DFT results

crystal  case  functional  remark  result
amorphous phase of In-Ga-Zn-O with 3:1:2 cation stoichiometry  O atom (bonded to 1 In, 1 Ga and 2 Zn; to 1 In, 1 Ga and 1 Zn without the defect; 3.69 Å from the defect) at an O vacancy holding one H (charge -1; as H on metal; the missing O was bonded to 1 In and 2 Zn; nearest metals Zn at 1.8 Å, In at 1.9 Å, Zn at 1.9 Å, In at 3.1 Å and Ga at 3.5 Å)  HSE06 on r2SCAN geometries  such values missed their lab check; a learned potential made the glass; it may ionize in a larger cell; metals trap two of the electrons, and in HSE06 such forms are almost never as stable as charge +1  C_Q(¹⁷O) 4.18 MHz
amorphous phase of In-Ga-Zn-O with 2:1:3 cation stoichiometry  O atom (bonded to 1 In and 2 Zn; 3.35 Å from the defect) at an O vacancy (charge 0; the missing O was bonded to 3 In; nearest metals In at 1.9 Å, In at 2.0 Å, In at 2.6 Å, Ga at 2.7 Å and Ga at 3.2 Å)  r²SCAN  such values missed their lab check; a learned potential made the glass  C_Q(¹⁷O) 3.95 MHz; EFG asymmetry parameter η 0.39
amorphous Ga-Zn oxide (Ga:Zn = 5:1)  O atom (bonded to 2 Ga and 1 Zn; to 3 Ga and 1 Zn without the defect; 2.91 Å from the defect) at an O vacancy (charge 0; the missing O was bonded to 2 Ga and 1 Zn; nearest metals Zn at 1.6 Å, Ga at 1.7 Å, Ga at 1.7 Å, Ga at 3.2 Å and Ga at 3.7 Å)  LAK on r2SCAN geometries  such values missed their lab check; a learned potential made the glass  C_Q(¹⁷O) 4.01 MHz
In-Ga-O in the amorphous phase (In:Ga at. ratio 1:5)  O atom (neighbours Ga at 1.81 Å (which has 4 O), Ga at 1.91 Å (4 O), Ga at 2.01 Å (6 O); 3.63 Å from the defect) at an O vacancy (charge 0; the missing O was bonded to 3 Ga; nearest metals Ga at 1.4 Å, Ga at 1.8 Å, Ga at 2.2 Å, Ga at 3.4 Å and Ga at 3.4 Å)  HSE06 on r2SCAN geometries  such values missed their lab check; a learned potential made the glass  C_Q(¹⁷O) 5.62 MHz; EFG asymmetry parameter η 0.53